Y3 Zn1 (P4/mmm, tetragonal)
functional: DFT-PBEsol
density of states within about 0.4 eV of the Fermi level: 1.234 states/eV per atom

Zr2PtNi (Pmn21)
functional: DFT-r2SCAN
density of states within about 0.4 eV of the Fermi level: 0.755 states/eV per atom
shear modulus (Hill average): 41.98 GPa
Young's modulus (Hill average): 115.9 GPa
Poisson's ratio (Hill average): 0.380
longitudinal speed of sound in a polycrystal: 4.642 km/s
transverse speed of sound in a polycrystal: 2.039 km/s

Ba1 Fe1 O3 (Pm-3m, cubic), substitutional europium on the barium site, 1 of 7 replaced
functional: DFT-r2SCAN
density of states within about 0.4 eV of the Fermi level: 0.237 states/eV per atom
spin polarisation near the Fermi level: 31.03 %
net spin moment of the cell: 34.22 μB
largest spin moment on one atom: 6.072 μB

ZrCo2BSi (I4mm)
functional: r²SCAN+SOC
density of states within about 0.4 eV of the Fermi level: 0.458 states/eV per atom

B2 La1 Ni8 Zr1 (P6/mmm, hexagonal), substitutional zinc on the nickel site (12-fold site), 1 of 24 replaced
functional: DFT-HSE06
density of states within about 0.4 eV of the Fermi level: 0.417 states/eV per atom

Ir1 Rh5 Ti2 (I4/mmm, tetragonal)
functional: optPBE-vdW
density of states within about 0.4 eV of the Fermi level: 0.910 states/eV per atom
energy of mixing from TiIr3 and TiRh3 in the Pm-3m structure: -3.407 meV/atom

LaRhNiP2 (Cmme), Co substituting for Ni, 1 in 6
functional: DFT-PBEsol
density of states within about 0.4 eV of the Fermi level: 0.444 states/eV per atom

Mg2Ni3Si (R-3m), neutral Si-on-Ni antisite, 24-atom cell
functional: DFT-r2SCAN
density of states within about 0.4 eV of the Fermi level: 0.427 states/eV per atom